DFT results

HgZn$_6$Se$_7$ [R3m, No. 160] | PBEsol | elastic constant C13 39.33 GPa | elastic constant C33 114.5 GPa | elastic constant C44 22.46 GPa | Poisson's ratio (Hill average) 0.319 | longitudinal speed of sound in a polycrystal 4.058 km/s | transverse speed of sound in a polycrystal 2.093 km/s
Ga$_5$C$_3$N [P6$_3$mc, No. 186] | PBEsol | elastic constant C13 58.53 GPa | elastic constant C33 282.3 GPa | elastic constant C44 86.52 GPa | Poisson's ratio (Hill average) 0.228 | longitudinal speed of sound in a polycrystal 6.871 km/s | transverse speed of sound in a polycrystal 4.077 km/s
MnCo4Ni4 [I4/mmm] | PBEsol | elastic constant C13 171.7 GPa | elastic constant C33 274.3 GPa | elastic constant C44 154.7 GPa | largest spin moment on one atom 2.923 μB | Poisson's ratio (Hill average) 0.294 | longitudinal speed of sound in a polycrystal 6.105 km/s
ordered ScTe$_{0.5}$Se$_{0.5}$ [P4/mmm, No. 123] | LDA | elastic constant C13 20.89 GPa | elastic constant C33 215.8 GPa | elastic constant C44 18.15 GPa | Poisson's ratio (Hill average) 0.304 | longitudinal speed of sound in a polycrystal 4.877 km/s | transverse speed of sound in a polycrystal 2.587 km/s